Calculated properties

crystal  symmetry  theory  result
PbPdBr$_{6}$  C2/c  r2SCAN+rVV10  V$_{zz}$ at the Pb nucleus 11.3 ×10²¹ V/m²; asymmetry parameter of the electric field gradient at Pb 0.09
MnFePd$_{6}$  P4/mmm  r²SCAN  magnetic moment at the Mn site 4.14 μ_B; magnetic moment at the Fe site 3.54 μ_B